DFT results

Task: estimate the DFT-HSE06 result for an antimony substitutional on tantalum in glassy TaO (atomic ratio Ta:O = 28.6:71.4) (mean over sites) (remark: this method failed its lab check; a learned potential made the glass).
Answer: transition level above valence band (+1/0) 0.83 eV, transition level below conduction band (+1/0) 4.05 eV, transition level above valence band (0/-1) 3.82 eV, transition level below conduction band (0/-1) 1.07 eV, transition level above valence band (-1/-2) 2.53 eV and transition level below conduction band (-1/-2) 2.35 eV

Task: estimate the DFT-HSE06 result for a cadmium substitutional on zinc in glassy InGaZnO (atomic ratio In:Ga:Zn:O = 14.3:14.3:14.3:57.1) (mean over sites) (remark: this method failed its lab check; a learned potential made the glass).
Answer: transition level above valence band (+1/0) 0.46 eV and transition level below conduction band (+1/0) 2.24 eV